Computed values

HSE06 predicts that tetragonal (P42/nmc) ZrO2 with Ca on 3.12% of the cation sites and compensating vacancies on 1.56% of the O sites (stress-free, one quasi-random Zr31CaO63 cell) (remark: not checked against measurements) has a theoretical band gap (counting any defect levels) of 5.54 eV.
r2SCAN+rVV10 on rev-vdW-DF2 geometries predicts that an ordered monolayer of the carboxylic acid C13H10O2 (R-COOH → RCOO* + ½ H2, R = biphenyl-4-yl) on bare TiN(100) (remark: not checked against measurements; a small difference, which magnifies errors) has a reaction energy per added molecule (on going from 3.20 to 3.74 per nm², negative if favourable) of -3.4 eV and a reaction energy per added molecule (on going from 3.74 to 4.48 per nm², negative if favourable) of -3.9 eV.
RPBE on r2SCAN geometries predicts that Zn solute atom at an W lattice site, coherent TB on (112), in cubic tungsten (space group Im-3m, No. 229) (remark: not checked against measurements) has a segregation energy (on the site nearest the fault plane, negative if bound) of 0.092 eV and a segregation energy (on the lowest site near the fault, negative if bound) of -0.315 eV.
PBEsol predicts that rutile-phase TiO2 with 1 substitutional Zr on the Ti sublattice per 8-formula-unit supercell ((110) film at -2% biaxial strain, space group Imm2, the ideal rutile cell's axes a ≤ b, single domain at 0 K and fixed strain) (remark: the same calculation in r2SCAN+rVV10 missed its lab check; for one orientation of the dopants; undoped rutile TiO2 comes out much too soft) has a mean static permittivity of 121, a static permittivity normal to the film of 136, a static permittivity along a of 121, a static permittivity along b of 121 and a static permittivity along c of 121.
ωB97M-V//r2SCAN+rVV10 gives ZrCp(NMe2)3 adsorbed on hydroxylated anatase TiO2(001), with 4.7 terminal OH per nm² (coverage 0.78 per nm², reacted: ZrC11H24N3 (with H from the surface, on O)) (remark: not checked against measurements; the real surface's reconstruction is left out; other products may be lower) a reactive adsorption energy from the gas (negative if exothermic) of -2.25 eV.
r2SCAN+rVV10 gives a wurtzite-phase Al0.67Sc0.33N (0001) layer between two grounded Ti-terminated TiN (111) contacts (16 cation planes thick, ordered alloy with zigzag chains of the rarer cation, rock-salt TiN strained to fit the film, abrupt single-domain model) (remark: the same calculation in HSE06 missed its lab check; the electrode is strained by up to 5.6%) an electron barrier (interface that the polarization points away from) of 0.64 eV, an electron barrier (interface that the polarization points toward) of 1.76 eV, a hole barrier (interface that the polarization points away from) of 2.70 eV and a hole barrier (interface that the polarization points toward) of 1.59 eV.
r2SCAN gives substitutional fluorine on the carbon site (F(C)) in 3C-silicon carbide (space group F-43m, No. 216) (charge +1, F relaxed off the site) (remark: its structure depends on the supercell's size) a displacement of F from the lattice site of 0.84 Å.
DD-PBE0 on HSE06 geometries gives the vacancy-hafnium pair (V(O)–Hf(Si)) in alpha-quartz silica (charge -1, spin 1/2, about C1 symmetry, nucleus: O with 2 Si at 1.59 to 1.68 Å, 3.82 Å from the atom with the most spin) (remark: a lower, rearranged state exists) an isotropic ¹⁷O hyperfine coupling a of -23.9 MHz, an axial ¹⁷O hyperfine coupling b (A∥ = a + 2b) of -2.14 MHz, a quadrupole coupling eQVzz/h of ¹⁷O of -5.00 MHz and a net spin on the atom (in its Voronoi cell) of 0.021 electrons.
r2SCAN predicts that cubic aluminum (space group Fm-3m, No. 225) (in shear on (110) along [1-10], other stresses relaxed) (remark: past the first instability in r2SCAN) has a shortest Al-Al distance (among the unstrained crystal's neighbours, at the highest stress) of 2.73 Å and a longest Al-Al distance (among the unstrained crystal's neighbours, at the highest stress) of 3.00 Å.
r2SCAN predicts that cubic scandium trialuminide (space group Pm-3m, No. 221) (L12 structure) has a Bader charge of Al (on the site beside 8 Al and 4 Sc) of -0.42 e and a Bader charge of Sc (on the site beside 12 Al) of 1.24 e.
a collision-limit estimate on r2SCAN-D4//PBE0-D3(BJ) predicts that the gas-phase reaction TaMeCl4 → TaCl4 + Me (remark: not checked against measurements) has a log10 of an upper bound on the high-pressure rate constant in s⁻¹ (200 °C) of -5.7, a log10 of an upper bound on the high-pressure rate constant in s⁻¹ (300 °C) of -1.6 and a log10 of an upper bound on the high-pressure rate constant in s⁻¹ (400 °C) of 1.3.
HSE06 on r2SCAN geometries gives an O atom (neighbours In at 2.10 Å (which has 6 O), In at 2.18 Å (6 O), In at 2.23 Å (6 O); 2.8 Å from the defect) at an O vacancy (charge +1; the missing O was bonded to 3 In; nearest metals In at 2.0 Å, In at 2.1 Å, In at 2.9 Å, In at 3.2 Å and In at 3.7 Å) in a-In-Zn-O (cation ratio In:Zn = 2:1) (remark: a learned potential made the glass; it may ionize in a larger cell; this form is never the stable one in HSE06) a net s spin on the atom (in its PAW sphere) of 0.008 electrons and a net p spin on the atom (in its PAW sphere) of 0.029 electrons.
r2SCAN-D4/SMD//B3LYP-D4 with 12 explicit outer waters predicts that the displacement of H2O from [In(H2O)6]³⁺ by C2H4N4 to form [In(C2H4N4)(H2O)5]³⁺ in aqueous solution (ligand, in any protonation state: 3-amino-1,2,4-triazole) (remark: the same calculation in ωB97M-V/SMD missed its lab check; the method's mean absolute error on like measurements is 1.9 log units) has a log10 of the binding constant at 25 °C of 3.3.
TASK on r2SCAN geometries predicts that As-site-doped GaAs (F-43m) with 6.9×10²⁰ Se atoms per cm³ (3.12% of that sublattice) (periodic array of neutral dopants, at the undoped r2SCAN lattice, no spin-orbit coupling) (remark: not checked against measurements; the sampled k-points may miss some valleys) has a Fermi level above the conduction band edge of 0.669 eV.
PBEsol ΔSCF on r2SCAN geometries predicts that a Hf atom (bonded to 7 O at 2.04 to 2.38 Å; 2.1 Å from the defect's centre; 3.2 Å into the monoclinic HfO2(010) from the electrode's outer plane) at an O vacancy (2.1 Å into the monoclinic HfO2(010) from the electrode's outer plane) in a stack of MIM structure with a monoclinic HfO2(010) dielectric, TiN(001) electrodes and 7.5 × 10¹⁴ cm⁻² of excess O (remark: atoms' shifts narrowly missed their lab check; one small model of the interface; includes a wider rearrangement of the stack; the oxide's binding energies are probably too high) has a difference of the Hf 4f binding energy from that of gaseous HfF4 (the solid's counted from the Fermi level, and the gas's from the vacuum level) of -8.40 eV.
ωB97M-V//ωB97X-D3(BJ) predicts that the reaction InH2I⁺(g) → InH2(g) + I⁺(g) (remark: not checked against measurements) has a dissociation energy at 0 K of 4.41 eV.
PBEsol on HSE06 geometries gives substitutional manganese on the gallium site (Mn(Ga)) in gallium nitride (charge +2, spin 1, about C3v symmetry, nucleus: Ga with 4 N at 1.93 to 2.04 Å, 3.21 Å from the atom with the most spin, mean of 3 alike) (remark: the isotropic part lacks core polarization) an isotropic ⁶⁹Ga hyperfine coupling a of 18.3 MHz and an axial ⁶⁹Ga hyperfine coupling b (A∥ = a + 2b) of 2.40 MHz.
scalar-relativistic r2SCAN gives an isolated pair of neutral Mg and Ti atoms (lowest electronic state found) a highest occupied orbital energy (1.6 Å apart) of -2.91 eV, a highest occupied orbital energy (1.8 Å apart) of -3.03 eV, a highest occupied orbital energy (2 Å apart) of -3.37 eV, a highest occupied orbital energy (2.2 Å apart) of -3.52 eV, a highest occupied orbital energy (2.4 Å apart) of -3.60 eV and a highest occupied orbital energy (2.6 Å apart) of -3.45 eV.
RPBE on r2SCAN+rVV10 geometries predicts that a short-circuited RhAl(110)/Hf0.5Zr0.5O2(001)/RhAl(110) capacitor with a ferroelectric Pca2_1 film (8 cation planes thick, ordered alloy, CsCl-type RhAl strained to fit the film, abrupt single-domain model, polarization counted from cubic fluorite) (remark: the same calculation in HSE06 missed its lab check) has an electron barrier (interface that the polarization points away from) of 1.44 eV, an electron barrier (interface that the polarization points toward) of 1.82 eV, a hole barrier (interface that the polarization points away from) of 2.73 eV and a hole barrier (interface that the polarization points toward) of 2.34 eV.
r2SCAN predicts that an ordered substitutional alloy with Be occupying 1/8 of the Ga sites in gallium arsenide (space group F-43m, No. 216) (neutral Ga7BeAs8 cell of symmetry F-43m, in shear on (111) along [11-2], other stresses relaxed) has a strain energy (at 42% shear strain) of 272.6 meV/atom and a strain energy (at 45.5% shear strain) of 306.2 meV/atom.
PBE0-D3(BJ) on r2SCAN+rVV10 geometries predicts that the reaction Si-CH3 + NH3 → Si-NH2 + CH4 of one molecule with one Si-CH3 bond in porous OSG (SiCOH) network of composition Si27C18O45H54 with three Si atoms for every two methyl groups (at one 1.84 Å bond picked for a low transition state, with the attacked Si bonded to 3 O and 1 C, and the leaving C to 3 H and 1 Si at angles of 109°, 112° and 112° to the bond) (remark: the same calculation in r2SCAN+rVV10 missed its lab check on reaction energies; the glass is a bond-switching model) has a reaction energy (from the free gas and the empty glass, with the by-product removed to the gas, negative if favourable) of -0.64 eV.
r2SCAN predicts that an In atom (bonded to 5 O at 2.04 to 2.19 Å) in a-InGaZnO4 (defect-free, quenched sample 1) (remark: such values missed their lab check, which had only other elements; a learned potential made the glass) has a quadrupole coupling C_Q of ¹¹⁵In of 323 MHz and a field-gradient asymmetry η of 0.68.
CCSD(T)//ωB97X-D3(BJ) predicts that the gas-phase dissociative ionization e⁻ + InMe2(SH) → InMe2⁺ + SH + 2 e⁻ (remark: not checked against measurements) has a thermochemical threshold energy at 0 K of 9.27 eV.
optB88-vdW//rev-vdW-DF2 gives Co(CH2CHCH) adsorbed on Si-terminated CoSi2(111) (remark: the same calculation in rev-vdW-DF2 missed its lab check) a formation energy (against Co(s), CH4(g) and H2(g)) of 2.52 eV.